Simulation summary

When C replacing Ga near the interface between an Al2O3 overlayer and cation-terminated In0.5Ga0.5As(001) (2.9 Å into the In0.5Ga0.5As from interface 1, the upper cation-terminated (001) face of In0.5Ga0.5As against Al2O3) is calculated with TASK (remark: one site in one model; shallow levels aren't counted; includes a wider rearrangement of the stack; the defect moves or rebonds away from this site), the stable charge with the Fermi level at the VBM of In0.5Ga0.5As is 1 e and the stable charge with the Fermi level at the CBM of In0.5Ga0.5As is 0.00 e.